Simulation summary

Compound & Case & Theory & Remark & Result \\
\hline
aminated monoclinic HfO2(001), with 3.8 bridging NH2 and 3.8 bridging OH per nm² & reaction O-H* + HfCl4 → O-HfCl3* + HCl at a full inhibitor layer of butanethiol (bound by BuSH + NH2* → C4H9S* + NH3; 3.8 per nm²), less one molecule per cell,, 1.06 nm² cell, gas at 10 Pa & transition-state theory on optB88-vdW//r2SCAN+rVV10 & not checked against measurements; no saddle was found; the products lie above the transition state; the slab has a lower form; with estimated vibrations & log10 of the net rate per site in s⁻¹ at 150 °C, ignoring competing reactions -2.8; log10 of the net rate per site in s⁻¹ at 250 °C, ignoring competing reactions 0.9; log10 of the net rate per site in s⁻¹ at 350 °C, ignoring competing reactions 3.3 \\
clean NiAl (110) facet & reaction [C4H9S]* + Hf(NMe2)4 → NMe2* + [C4H9S]Hf(NMe2)3 (Hf(NMe2)4 = tetrakis(dimethylamido)hafnium) at a full inhibitor layer of butanethiol (bound by BuSH → C4H9S* + ½ H2; 6.5 per nm²), cell footprint 0.92 nm², gas pressure set to 10 Pa & transition-state theory on optB88-vdW//r2SCAN+rVV10 & not checked against measurements; a surface atom is drawn up, over an unknown barrier; the separated products may be too high; with estimated vibrations & E_A (Arrhenius) for volatile product desorption at 250 °C 1.49 eV; lg(k_des/s⁻¹) for gaseous product desorption, T = 250 °C 8.7 \\
W (110), bare & reaction Hf(MeCp)2Me2 → C14H19Hf* + H* (by C-H scission; Hf(MeCp)2Me2 = dimethylbis(methylcyclopentadienyl)hafnium) at a full inhibitor layer of butanethiol (bound by BuSH → C4H9S* + ½ H2; 6.1 per nm²), less one molecule per cell,, cell footprint 1.48 nm², gas pressure set to 10 Pa & transition-state theory on r2SCAN+rVV10 & not checked against measurements; the reference layer relaxed to a lower form; with estimated vibrations & Arrhenius activation energy E_a with the adsorbed state as initial state, T = 250 °C 1.95 eV; lg(A/s⁻¹) for the forward reaction of the adsorbed reactant, T = 250 °C 11.3; log10 of the rate constant from the adsorbed state in s⁻¹ at 250 °C -7.4; log10 of the reaction probability at 250 °C -20.6 \\
bare C54-TiSi2(001) & tricarbonyl(trimethylenemethane)ruthenium adsorbed on a full inhibitor layer of bis(dimethylamino)dimethylsilane (bound by SiMe2(NMe2)2 → SiC4H12N* + C2H6N*; 1.3 per nm²), 1.57 nm² cell & transition-state theory on optB88-vdW//r2SCAN+rVV10 & not checked against measurements; the adsorbed molecule has taken so much charge that it has all but reacted; the slab has a lower form; with estimated vibrations & Arrhenius E_a for molecular desorption at 250 °C 1.39 eV; log10 of the molecular desorption rate constant in s⁻¹ at 150 °C 2.7; log10 of the molecular desorption rate constant in s⁻¹ at 250 °C 5.9; log10 of the molecular desorption rate constant in s⁻¹ at 350 °C 8.0 \\
clean TiN (100) facet & Mo(CO)6 adsorbed on a full inhibitor layer of methanethiol (bound by MeSH → CH3S* + ½ H2; 6.2 per nm²), surface cell area 1.78 nm² & r2SCAN+rVV10 & not checked against measurements & energy of molecular adsorption, with negative values meaning bound -0.42 eV \\
Co (0001), bare & reaction [C2H3O2]* + CoCp2 → C5H5* + [C2H3O2]Co(C5H5)* (CoCp2 = bis(cyclopentadienyl)cobalt) at a full inhibitor layer of acetic acid (bound by AcOH → C2H3O2* + ½ H2; 6.8 per nm²), surface cell area 1.47 nm² & optB88-vdW//r2SCAN+rVV10 & not checked against measurements; a structure isn't fully relaxed; from a constrained structure, not a true saddle & E_TS − E(separated reactants) 3.33 eV \\
Ru (0001), bare & H2 adsorbed on a full inhibitor layer of CF3COOH (bound by CF3COOH → C2O2F3* + ½ H2; 6.3 per nm²), surface cell area 1.57 nm² & r2SCAN+rVV10 & - & d(H_ads–Ru_surf), shortest 1.78 Å; adsorption-induced strain of the molecule's most stretched H–H bond 14 %; net Bader charge of the adsorbed molecule 0.04 e \\
OH-terminated 4H-SiC(0001) (one OH per surface Si atom) & reaction O-H* + Ru(PhEt)(Et-chd) → O-Ru(PhEt)(Et-chd·H)* (Ru(PhEt)(Et-chd) = (1-ethyl-1,4-cyclohexadiene)(ethylbenzene)ruthenium), cell footprint 0.98 nm², gas pressure set to 10 Pa & transition-state theory on rev-vdW-DF2//r2SCAN+rVV10 & this method missed its lab check on sticking probabilities; a lower path may exist; crowded by its periodic images; on the hexagonally stacked one of this polytype's two terraces & Arrhenius activation energy E_a with the adsorbed state as initial state, T = 250 °C 1.90 eV; log10 of the rate constant from the adsorbed state in s⁻¹ at 250 °C -5.4; log10 of the rate constant of the reverse reaction in s⁻¹ at 250 °C 9.0; log10(r_fwd / s⁻¹) per site at 250 °C, reverse reaction neglected -13.0 \\
bare Mo(110) versus aminated monoclinic HfO2(001), with 3.8 bridging NH2 and 3.8 bridging OH per nm² & initial uptake of MoF6 with no inhibitor, precursor partial pressure 10 Pa & transition-state theory on rev-vdW-DF2//r2SCAN+rVV10 (no better than guessing on published processes) & this method missed its lab check on sticking probabilities; first steps on ideal surfaces, not a film's selectivity; the limits are for a further step that takes 1 s or no time; the slab has a lower form; this approach missed its lab check on selectivity; uptake on Mo(110) may be too high & lower limit of log10 of the uptake rate on Mo(110) over that on nitrided HfO2 (250 °C) 0.2; lower limit of log10 of the uptake rate on Mo(110) over that on nitrided HfO2 (400 °C) 0.9; lower limit of log10 of the uptake rate on Mo(110) over that on nitrided HfO2 (550 °C) 1.6; upper limit of log10 of the uptake rate on Mo(110) over that on nitrided HfO2 (250 °C) 2.0; upper limit of log10 of the uptake rate on Mo(110) over that on nitrided HfO2 (400 °C) 3.5; upper limit of log10 of the uptake rate on Mo(110) over that on nitrided HfO2 (550 °C) 3.6 \\
amorphous Si3N4 with surface densities of 4.3 NH2 and 4.3 NH per nm² & reaction N-H* + HfCp(NMe2)3 → N-Hf(NMe2)3* + CpH (HfCp(NMe2)3 = (cyclopentadienyl)tris(dimethylamido)hafnium), cell footprint 1.16 nm², gas pressure set to 10 Pa & transition-state theory on rev-vdW-DF2//r2SCAN+rVV10 & this method missed its lab check on sticking probabilities; a lower, reacted state exists; crowded by its periodic images; its edge-sharing tetrahedra may be unusually reactive; one patch of a glass that a learned potential made; the slab has a lower form; with estimated vibrations & log10 of the rate constant from the adsorbed state in s⁻¹ at 250 °C -0.3 \\
hydroxylated wurtzite ZnO(0001), with 5.6 bridging OH per nm² & reaction O-[C3H9Si]* + MoCl5 → O-MoCl4* + [C3H9Si]Cl at a full inhibitor layer of (dimethylamino)trimethylsilane (bound by SiMe3(NMe2) + H* → SiC3H9* + C2H7N; 2.8 per nm²), 1.44 nm² cell & r2SCAN+rVV10 & not checked against measurements; a surface atom is drawn up, over an unknown barrier; may be too low, as electrons probably enter the slab's coarsely sampled conduction band; other bonds change too; the polar slab has an unscreened field; the top may be a constrained point on the way into the layer & E_TS − E(separated reactants) 0.73 eV \\
hydroxyl-covered hexagonal La2O3(0001) (OH coverage 10.0 nm⁻²) & reaction O-H* + HfCl4 → O-HfCl3* + HCl at a full inhibitor layer of aniline (bound by aniline + OH* → C6H6N* + H2O; 3.3 per nm²), less one molecule per cell,, cell footprint 1.20 nm², gas pressure set to 10 Pa & transition-state theory on optB88-vdW//r2SCAN+rVV10 & not checked against measurements; from a constrained structure, not a true saddle; the slab has a lower form; the surface has many forms, and lower ones may exist; the true top may be higher; with estimated vibrations & log10 of the net rate per site in s⁻¹ at 150 °C, ignoring competing reactions 4.2; log10 of the net rate per site in s⁻¹ at 250 °C, ignoring competing reactions 4.1; log10 of the net rate per site in s⁻¹ at 350 °C, ignoring competing reactions 4.1 \\